Calculated properties

Compound, Space group, System, Method, Remark, Result
alpha-Al2O3, R-3c, "Mg at the Al position complexed with Hf at the Al position, charge -1, spin 1/2, about C3 symmetry, nucleus: Hf with 6 O at 2.05 to 2.14 Å, part of the defect and with the most spin", r2SCAN on HSE06 geometries, -, spin density integrated over the atom's Voronoi cell 0.608 electrons
"Y/P co-substituted Pca2₁ Hf0.5Zr0.5O2 (Y on 3.12% of cation sites, P on 3.12% of cation sites)", -, "unstressed, one Hf15Zr15YPO64 SQS, uniform polarization inversion, SA-type oxygen displacement across the cation planes, Pbcm structure on the path", DFT-LDA, the same calculation in r2SCAN+rVV10 missed its lab check; real films switch at far lower fields, "intrinsic coercive field for forward switching, from the steepest slope of the energy path 32.3 MV/cm; homogeneous-switching coercive field from the path's steepest slope, backward 35.4 MV/cm"
amorphous In-Ga-Zn-O (In:Ga:Zn = 1:3:6), -, "Zn atom (neighbours O at 1.94, 1.98 and 1.98 Å; H at 1.62 Å; nearest metal Zn at 2.78 Å; 1.62 Å from the defect) at an O vacancy holding one H (charge -1; as H on metal; the missing O was bonded to 1 Ga and 3 Zn; nearest metals Zn at 1.7 Å, Ga at 1.8 Å, Zn at 2.1 Å, Zn at 2.1 Å and Ga at 3.4 Å)", LAK ΔSCF on r2SCAN geometries, "not checked against measurements; a learned potential made the glass; it may ionize in a larger cell; metals trap two of the electrons, and in HSE06 such forms are almost never as stable as charge +1; without the cell's charged background, about 0.2 eV higher per unit of positive charge", XPS chemical shift ΔE_b of the Zn 2p level relative to its mean in the defect-free film -0.25 eV
amorphous In-Ga-Zn oxide (In:Ga:Zn = 1:1:2), -, "O atom (bonded to 1 In, 2 Ga and 1 Zn; 3.92 Å from the defect) at an O vacancy with one H 4.3 Å away (charge -1; as H on metal; the missing O was bonded to 2 In and 2 Zn; the metals nearest to the vacant site are In at 1.7 Å, Zn at 1.9 Å, Zn at 2.0 Å, Zn at 2.6 Å and Zn at 3.3 Å)", HSE06 on r2SCAN geometries, "such values missed their lab check; a learned potential made the glass; it may ionize in a larger cell; metals trap two of the electrons, and in HSE06 such forms are almost never as stable as charge +1; includes a lasting rearrangement of the glass", C_Q (e²qQ/h) of ¹⁷O 2.99 MHz
α-cristobalite SiO2(101) slab terminated by 4.9 single Si–OH groups per nm² of surface, -, "etch step (*CH2)Si(CH3)3 + HCl(g) → *CH3 + SiCl(CH3)3(g) (HCl breaking the last Si-C back bond), simulation cell of 1.63 nm²", HSE06-D3(BJ)//r2SCAN+rVV10, r2SCAN+rVV10 missed its lab check on barriers, "activation energy from the adsorbed state 1.06 eV; transition-state energy minus the sum of the isolated reactant energies 0.72 eV; E(TS) − E(adsorbed products) 2.17 eV; maximum energy increase from any state to any later state along the reaction path, counting desorption 1.06 eV"
alpha-BeO, -, Bi at the Be position, DD-RSH-CAM, -, "nearest-neighbour distance d_NN of Bi (neighbour: O), charge +3 1.92 Å; off-center displacement of Bi (charge state +3) 0.16 Å; nearest-neighbour distance d_NN of Bi (neighbour: O), charge +2 2.01 Å; off-center displacement of Bi (charge state +2) 0.03 Å; nearest-neighbour distance d_NN of Bi (neighbour: O), charge +1 2.09 Å; off-center displacement of Bi (charge state +1) 0.02 Å"
zinc-blende GaAs, -, "Ta at the Ga position, most favourable atomic arrangement for each defect charge", HSE, -, "principal value of the isotropic elastic dipole tensor, P, for q = +2 and E_F = E_VBM (positive = expansive) 5.4 eV"
gaseous WCl5(NH2), -, name: amidopentachlorotungsten, G0W0@ωB97X-D3(BJ)//ωB97X-D3(BJ), not checked against measurements, "binding energy of occupied level 13, counted from the highest, with levels of like energy grouped 18.2 eV; binding energy of occupied level 14, counted from the highest, with levels of like energy grouped 24.8 eV; binding energy of occupied level 15, counted from the highest, with levels of like energy grouped 25.1 eV; binding energy of occupied level 16, counted from the highest, with levels of like energy grouped 25.7 eV; binding energy of occupied level 17, counted from the highest, with levels of like energy grouped 27.7 eV"